DFT results

Q: What does harmonic transition-state theory on rev-vdW-DF2 give for the elementary step cyclo[C(CHCH)CHCHCHCH]* + O* -> cyclo[C(CHC)CHCHCHCH]* + OH* on the Mo(110) surface (remark: this method missed its lab check on barriers)?
A: The lg(k_f/s⁻¹) at 200 °C, site-normalised, unit coverages is 0.0, the lg(k_f/s⁻¹) at 300 °C, site-normalised, unit coverages is 2.3, the lg(k_f/s⁻¹) at 400 °C, site-normalised, unit coverages is 3.9 and the base-10 logarithm of the per-site reverse rate constant in s⁻¹ at 300 °C and unit coverages is 9.9.

Task: estimate the harmonic transition-state theory on r²SCAN+rVV10//rev-vdW-DF2 result for Ru–CH₃C(CH₂)CC(CH₂)CH₃ bond cleavage in adsorbed Ru(CH₃C(CH₂)CC(CH₂)CH₃) on Ru(101̄1), with both fragments staying adsorbed (remark: the same calculation in rev-vdW-DF2 missed its lab check on barriers; only an estimate, as no saddle converged).
Answer: log10(k_f/s⁻¹) at 200 °C 6.0, log10(k_f/s⁻¹) at 300 °C 7.3, log10(k_f/s⁻¹) at 400 °C 8.2 and base-10 logarithm of the per-site reverse rate constant in s⁻¹ at 300 °C and unit coverages 4.7

Q: What does harmonic transition-state theory on r²SCAN+rVV10//rev-vdW-DF2 give for the elementary step cyclo[C(CH)CHCHCHCH]* + O* -> cyclo[C(C)CHCHCHCH]* + OH* on the Rh(111) surface (remark: the same calculation in rev-vdW-DF2 missed its lab check on barriers; the slab's lower magnetic state isn't used)?
A: The lg(k_f/s⁻¹) at 200 °C, site-normalised, unit coverages is -0.4, the lg(k_f/s⁻¹) at 300 °C, site-normalised, unit coverages is 2.0, the lg(k_f/s⁻¹) at 400 °C, site-normalised, unit coverages is 3.7 and the base-10 logarithm of the per-site reverse rate constant in s⁻¹ at 300 °C and unit coverages is 3.0.